First-principles data

Calculations on Au2 Cd1 Ge1 Se2 Te2 (Fmm2) with r2SCAN meta-GGA yield a density of states N(E) averaged over approximately EF ± 0.2 eV of 0.071 states/eV per atom.

Calculations on In1 Sc2 (I4/mmm) with AM05 yield a density of states N(E) averaged over approximately EF ± 0.2 eV of 1.169 states/eV per atom and a Fermi velocity averaged over the Fermi surface of 2.203 10⁵ m/s.

With MS-PBEl, we obtain for RuNi2Al3 (P-3m1) (+1.5% biaxial strain in the (11-20) plane, other dimensions held) a density of states N(E) averaged over approximately EF ± 0.2 eV of 0.524 states/eV per atom.

Calculations on Gd1 Pd1 Sn1 (P-62m) (using the GdPdAl cell parameters) with DFT (PBEsol) yield a density of states N(E) averaged over approximately EF ± 0.2 eV of 0.340 states/eV per atom, a spin polarisation near the Fermi level of 6.58 %, a GH of 62.85 GPa, an E_Hill of 165.7 GPa, a C11 of 234.7 GPa and a C12 of 104.7 GPa.

With HSE06 hybrid DFT, we obtain for N1 Nb1 Zr1 (P4/nmm) a density of states N(E) averaged over approximately EF ± 0.2 eV of 0.323 states/eV per atom, a GH of 116.2 GPa, an E_Hill of 296.6 GPa, a C11 of 347.4 GPa, a C12 of 135.5 GPa and a C13 of 150.8 GPa.

Calculations on Cr1 Ga1 (P213) with DFT (PBEsol) (remark: not the ground state; doubtful) yield a density of states N(E) averaged over approximately EF ± 0.2 eV of 1.037 states/eV per atom.

Calculations on Al5 Ni4 Ti1 (P4/mmm) (under biaxial strain of +2% in the (001) plane) with r2SCAN meta-GGA yield a density of states N(E) averaged over approximately EF ± 0.2 eV of 0.468 states/eV per atom, a strain energy of 6.781 meV/atom and an average in-plane normal stress (+ tensile, − compressive) of 4.260 GPa.

With rVV10, we obtain for Cu3 Ni1 Pt4 (P4/mmm) (+3% strain applied along the [100] axis) a density of states N(E) averaged over approximately EF ± 0.2 eV of 0.922 states/eV per atom, a spin polarisation near the Fermi level of -30.54 %, a maximum spin magnetic moment on a single atom of 0.898 Bohr magnetons, a strain energy of 4.972 meV/atom and an applied uniaxial stress (σ > 0 for tension) of 3.818 GPa.

Calculations on Hf2 N4 Sc3 (R-3m) (+1% strain applied along the [0001] axis) with r2SCAN meta-GGA yield a density of states N(E) averaged over approximately EF ± 0.2 eV of 0.314 states/eV per atom, a strain energy of 1.238 meV/atom and an applied uniaxial stress (σ > 0 for tension) of 2.936 GPa.

Calculations on ordered CdS0.4Te0.6 (R-3m) with SOGGA yield a density of states N(E) averaged over approximately EF ± 0.2 eV of 0.283 states/eV per atom.

With optPBE-vdW, we obtain for Ga2 Mn1 (P4/mmm) a density of states N(E) averaged over approximately EF ± 0.2 eV of 0.457 states/eV per atom, a Fermi velocity averaged over the Fermi surface of 4.095 10⁵ m/s, a spin polarisation near the Fermi level of -8.91 %, a GH of 60.50 GPa, an E_Hill of 149.2 GPa and a C11 of 205.5 GPa.

Calculations on Ba1 Co2 Si1 (P63/mmc) with HSE06 hybrid DFT yield a density of states N(E) averaged over approximately EF ± 0.2 eV of 0.228 states/eV per atom, a spin polarisation near the Fermi level of -12.80 % and a maximum spin magnetic moment on a single atom of 1.899 Bohr magnetons.

With WC, we obtain for Au1 Cu1 La2 Pt2 Zn4 (P-4m2) a density of states N(E) averaged over approximately EF ± 0.2 eV of 0.557 states/eV per atom.

With r2SCAN meta-GGA, we obtain for Cu1 Si2 V5 (P-4m2) a density of states N(E) averaged over approximately EF ± 0.2 eV of 0.798 states/eV per atom.

With r2SCAN meta-GGA, we obtain for Pd5Ag2As (I4/mmm) (-2.25% biaxial strain in the (110) plane, other dimensions held) a density of states N(E) averaged over approximately EF ± 0.2 eV of 0.439 states/eV per atom, a strain energy of 16.54 meV/atom and an average in-plane normal stress (+ tensile, − compressive) of -8.016 GPa.

Calculations on Ba2TcO4 (I4/mmm) (on the lattice of Sr2TcO4) with r2SCAN meta-GGA yield a density of states N(E) averaged over approximately EF ± 0.2 eV of 0.319 states/eV per atom.

Calculations on Ga4 N1 Sb3 (P3m1) with TASK yield a density of states N(E) averaged over approximately EF ± 0.2 eV of 0.118 states/eV per atom.

Calculations on Co1 Cu1 In2 Ni2 (P3m1) (under biaxial strain of -1.5% in the (0001) plane) with r2SCAN meta-GGA yield a density of states N(E) averaged over approximately EF ± 0.2 eV of 0.434 states/eV per atom, a spin polarisation near the Fermi level of -10.49 % and a maximum spin magnetic moment on a single atom of 1.441 Bohr magnetons.

Calculations on B1 Rh6 Sc2 (Fm-3m) with LAK yield a density of states N(E) averaged over approximately EF ± 0.2 eV of 0.600 states/eV per atom.

With DFT (PBEsol), we obtain for Co1 Mo1 Ru1 (Amm2) (under biaxial strain of +0.5% in the (001) plane) a density of states N(E) averaged over approximately EF ± 0.2 eV of 1.014 states/eV per atom, a strain energy of 1.101 meV/atom and an average in-plane normal stress (+ tensile, − compressive) of 2.670 GPa.

With GAM, we obtain for K2 N2 Ti1 (P-3m1) a density of states N(E) averaged over approximately EF ± 0.2 eV of 0.483 states/eV per atom, a GH of 17.61 GPa, an E_Hill of 46.33 GPa, a C11 of 125.3 GPa, a C12 of 43.05 GPa and a C13 of 6.19 GPa.

With DFT (PBEsol), we obtain for Y2SnC (P63/mmc) (-1.2% uniaxial strain along [11-20]) a density of states N(E) averaged over approximately EF ± 0.2 eV of 0.399 states/eV per atom, a strain energy of 1.453 meV/atom and an applied uniaxial stress (σ > 0 for tension) of -1.718 GPa.

Calculations on C1 Ge7 (P-43m) (under biaxial strain of -1.6% in the (111) plane) with GFN1-xTB (tight binding) yield a density of states N(E) averaged over approximately EF ± 0.2 eV of 0.098 states/eV per atom, a strain energy of 5.174 meV/atom and an average in-plane normal stress (+ tensile, − compressive) of -2.453 GPa.

With DFT (PBEsol), we obtain for WRu3CoSi5 (P4mm) (-1.2% biaxial strain in the (001) plane) a density of states N(E) averaged over approximately EF ± 0.2 eV of 0.472 states/eV per atom, a strain energy of 5.182 meV/atom and an average in-plane normal stress (+ tensile, − compressive) of -5.636 GPa.

Calculations on Co1 Fe5 Ni1 (R3m) (+4.5% biaxial strain in (10-10), no Poisson relaxation) with DFT (PBEsol) (remark: doubtful: the cells may be in different spin or electronic states, so their differences needn't come from the stated change) yield a density of states N(E) averaged over approximately EF ± 0.2 eV of 1.331 states/eV per atom, a spin polarisation near the Fermi level of -25.69 %, a maximum spin magnetic moment on a single atom of 2.390 Bohr magnetons, a strain energy of 48.42 meV/atom and an average in-plane normal stress (+ tensile, − compressive) of 10.91 GPa.

With HSE06 hybrid DFT, we obtain for Sc4Bi3S (Cmmm) a density of states N(E) averaged over approximately EF ± 0.2 eV of 0.311 states/eV per atom.

Calculations on Ni3 Se2 (Cmcm) with SOGGA yield a density of states N(E) averaged over approximately EF ± 0.2 eV of 0.761 states/eV per atom.

Calculations on Ag2 Ca1 Ge2 (I4/mmm) (+4.5% biaxial strain in (001), no Poisson relaxation) with SCAN yield a density of states N(E) averaged over approximately EF ± 0.2 eV of 0.311 states/eV per atom.

Calculations on PtIr3Ge2 (P-6m2) with BEEF-vdW yield a density of states N(E) averaged over approximately EF ± 0.2 eV of 0.443 states/eV per atom.

Calculations on Ca1 Ni1 O2 (P4/mmm) with r2SCAN-L (remark: doubtful: the average over energy may be far from the value at the Fermi level itself, and can even change the other way) yield a density of states N(E) averaged over approximately EF ± 0.2 eV of 0.507 states/eV per atom.

Calculations on Ge3 Ti1 (Cmcm) with optB88-vdW yield a density of states N(E) averaged over approximately EF ± 0.2 eV of 0.387 states/eV per atom.

Calculations on O5 Pb2 Pd3 (Cmmm) (pressure: 15 GPa) with LAK (remark: doubtful) yield a density of states N(E) averaged over approximately EF ± 0.2 eV of 0.395 states/eV per atom.